Al2GaInZn (space group I4mm) by HSE (remark: doubtful: it includes the strain energy of another functional's geometry) → formation enthalpy 0.06 eV atom⁻¹
AuPd3 (space group I4/mmm), -0.75% biaxial strain in the (100) plane by r²SCAN → lowest q = 0 optical phonon frequency ν_opt (minus sign if imaginary) 122.4 cm^-1
LaRh2AsP (space group I4mm) by SevenNet-0 (machine-learned potential) (remark: doubtful: it relaxed to a cell whose proportions differ from the given one's by over 8%) → single-crystal elastic constant C44 15.86 GPa, νH 0.411, longitudinal sound velocity vl (polycrystalline) 4.021 km/s, transverse sound velocity vt of the polycrystalline aggregate 1.562 km/s, θD^el 200.1 K
La4S2TeSeH4 (space group C2/m), +1.6% biaxial strain in the (001) plane by mBEEF → calculated direct band gap 2.591 eV
YbMn2Sb2 (space group P-3m1) by GGA-PBEsol → lowest q = 0 optical phonon frequency ν_opt (minus sign if imaginary) 71.01 cm^-1
ordered In0.25Ga0.75As0.5Sb0.5 (space group Amm2) by PET-OMAD-S (machine-learned potential) → θD^el 252.4 K
ordered Ga0.75Al0.25P0.25As0.75 (space group Pmm2), +1.5% biaxial strain in the (001) plane by DD-r2SCANH → calculated direct band gap 1.773 eV
AgInS4Si (space group I-4) by r²SCAN (remark: without LO-TO splitting) → highest optical phonon frequency at Γ 503 cm^-1
Ca2ClO3Sc (space group P4/nmm) by r2SCAN+D3(BJ)-ATM → lowest q = 0 optical phonon frequency ν_opt (minus sign if imaginary) -112.7 cm^-1, ⟨ε∞⟩ 3.654, mean long-wavelength refractive index 1.912, refractive index difference ne − no -0.001
Al9Mo2Ti (space group Fmmm) by r²SCAN → V/N 15.0 Å3/atom
AlMg5Pd (space group P4/mmm) by HISS → lowest q = 0 optical phonon frequency ν_opt (minus sign if imaginary) 119.7 cm^-1
YGaF6 (space group Fm-3m), -1% biaxial strain in the (001) plane by GGA-PBEsol → lowest q = 0 optical phonon frequency ν_opt (minus sign if imaginary) -62.99 cm^-1, ⟨ε∞⟩ 2.075, mean long-wavelength refractive index 1.440, refractive index difference ne − no 0.002
ScGeTe3 (space group P-31m) by HSE06+D3(BJ) → formation enthalpy -0.79 eV atom⁻¹
ordered GeS0.5Te0.5 (space group Cm) by LDA (VWN) → calculated direct band gap 0.450 eV
As2Sb2S3Se3 (space group R3m) by LDA → calculated direct band gap 0.439 eV
LiSe2Zr (space group P-3m1) by r2SCAN-L → V/N 20.1 Å3/atom
NiPtSe4 (space group C2/m) by r2SCAN+D3(BJ) → lowest q = 0 optical phonon frequency ν_opt (minus sign if imaginary) 94.44 cm^-1
Li2CdSnS4 (space group I-42m), +3% biaxial strain in the (001) plane, other dimensions held by r2SCAN+D3(BJ) → ⟨ε∞⟩ 4.644, mean long-wavelength refractive index 2.155, refractive index difference ne − no -0.120
NbIrPb (space group F-43m) by AK13 → refractive index difference ne − no 0.000
ordered Sn0.5Ge0.25Si0.25 (space group R3m), -1.5% biaxial strain in the (0001) plane by GFN1-xTB (tight binding) → total energy per atom referenced to zero strain 4.149 meV per atom, average in-plane stress (tensile positive) -1.605 GPa
InO3Sc (space group P6_3/mmc) by MACE-MPA-0 (machine-learned potential) (remark: without LO-TO splitting) → highest optical phonon frequency at Γ 613 cm^-1
strontium zincate (space group Cmcm) by MACE-MPA-0 (machine-learned potential) → formation enthalpy -2.21 eV atom⁻¹
CSn3Ta (space group Pm-3m) by LDA → calculated electronic band gap 0.00 eV
ordered Cd0.5Mg0.5Se (space group P4/mmm), on the lattice of CdMgS2 by MS2 → average DOS within approximately ±0.2 eV of the Fermi level 0.090 states/eV per atom